- a shorted capacitor of polar (Pca21) ZrO2 (001) between W(110) electrodes, 8 cation planes thick, bcc W strained to fit the film, abrupt single-domain model, polarization counted from cubic fluorite, with 1/2 N added for each outermost cation at its top interface, polarized away from the top interface: r²SCAN+rVV10 (remark: the same calculation in HSE06 missed its lab check) electron barrier height for polarization directed away from the interface 1.49 eV, n-type SBH (polarization into the interface) 1.89 eV, p-type SBH (polarization away from the interface) 2.93 eV, hole barrier Φ_h at the interface with positive bound polarization charge 2.53 eV
- MFM capacitor at V = 0 (film: Pca21 ZrO2 (001), both electrodes: Mo (110)), 8 cation planes thick, bcc Mo strained to fit the film, abrupt single-domain model, polarization counted from cubic fluorite, with 1/2 O added for each outermost cation at its top interface, polarized toward the top interface: PBEsol on r²SCAN+rVV10 geometries (remark: the same calculation in HSE06 missed its lab check) electron barrier height for polarization directed away from the interface 1.18 eV, n-type SBH (polarization into the interface) 1.16 eV, p-type SBH (polarization away from the interface) 2.67 eV, hole barrier Φ_h at the interface with positive bound polarization charge 2.69 eV
- MFM capacitor at 0 V (ferroelectric: Pca21 Hf0.5Zr0.5O2 (111), both electrodes: Pt (111)), 6 cation planes thick, ordered alloy, fcc Pt strained to fit the film, abrupt single-domain model, polarization counted from cubic fluorite, with 1 O added for each outermost cation at its top interface, polarized toward the top interface: TASK on r²SCAN+rVV10 geometries (remark: the same calculation in HSE06 missed its lab check; an electrode reconstructed) electron barrier height for polarization directed away from the interface 3.11 eV, n-type SBH (polarization into the interface) 3.96 eV, p-type SBH (polarization away from the interface) 2.25 eV, hole barrier Φ_h at the interface with positive bound polarization charge 1.39 eV
- (001)-oriented polar orthorhombic Hf0.5Zr0.5O2 (space group Pca2_1) between short-circuited titanium-terminated TiN(111) electrodes, 8 cation planes thick, ordered alloy, rock-salt TiN strained to fit the film, abrupt single-domain model, polarization counted from cubic fluorite, with Pt in place of the metal of the electrode's first plane at its top interface, polarized toward the top interface: PBEsol on r²SCAN+rVV10 geometries (remark: the same calculation in HSE06 missed its lab check; an electrode reconstructed) electron barrier height for polarization directed away from the interface 0.93 eV, n-type SBH (polarization into the interface) 2.50 eV, p-type SBH (polarization away from the interface) 3.15 eV, hole barrier Φ_h at the interface with positive bound polarization charge 1.58 eV
- (0001)-oriented wurtzite AlN between shorted (111)-oriented chromium electrodes, 8 cation planes thick, bcc Cr strained to fit the film, abrupt single-domain model: PBEsol on r²SCAN+rVV10 geometries (remark: the same calculation in HSE06 missed its lab check; an electrode reconstructed) electron barrier height for polarization directed away from the interface 1.78 eV, n-type SBH (polarization into the interface) 2.18 eV, p-type SBH (polarization away from the interface) 2.46 eV, hole barrier Φ_h at the interface with positive bound polarization charge 2.05 eV
- shorted capacitor of tetragonal (P42/nmc) Hf0.5Zr0.5O2 (100) between O-ended IrO2(100) electrodes, 8 cation planes thick, ordered alloy, clamped to the polar phase's lattice, pseudocubic indices, fourfold axis in the plane along the polar phase's long axis, rutile IrO2 strained to fit the film, abrupt single-domain model: PBEsol with a finer k-mesh on r²SCAN+rVV10 geometries (remark: the same calculation in HSE06 missed its lab check; an electrode reconstructed) interfacial E_C − E_F (top and bottom average) 2.21 eV, mean VBO of the two electrode interfaces (E_F − E_V) 1.92 eV
- MFM capacitor at V = 0 (film: Pca21 Hf0.5Zr0.5O2 (001), both electrodes: W (110)), 8 cation planes thick, ordered alloy, bcc W strained to fit the film, abrupt single-domain model, polarization counted from cubic fluorite, with Mg in place of all the outermost cations and 1 O removed for each outermost cation at its top interface, polarized toward the top interface: PBEsol on r²SCAN+rVV10 geometries (remark: the same calculation in HSE06 missed its lab check; the film became distorted at an interface) electron barrier height for polarization directed away from the interface 1.37 eV, n-type SBH (polarization into the interface) 2.07 eV, p-type SBH (polarization away from the interface) 2.68 eV, hole barrier Φ_h at the interface with positive bound polarization charge 1.97 eV
- tetragonal (P4mm) BaTiO3(001) sandwiched between short-circuited Al(001) electrodes, 16 cation planes thick, ending in TiO2 below and BaO above, fcc Al strained to fit the film, started as one domain, polarized away from the top interface: TASK on r²SCAN+rVV10 geometries (remark: the same calculation in HSE06 missed its lab check; an electrode reconstructed; carriers spilled into the film in r2SCAN+rVV10, so barriers and fields reflect a pinned band edge, not the interface) electron barrier height for polarization directed away from the interface -0.39 eV, n-type SBH (polarization into the interface) -0.11 eV, p-type SBH (polarization away from the interface) 3.00 eV, hole barrier Φ_h at the interface with positive bound polarization charge 2.72 eV